First-principles data

## K3PrTb2O6 (C2/m)
r2SCAN results
remark: 4f levels left out
calculated min. direct gap: 4.34 eV

## HgBeS2 (Cm)
r2SCAN results
nearest-neighbour bond length d(Be–S): 2.08 angstrom
nearest-neighbour bond length d(Hg–S): 2.51 angstrom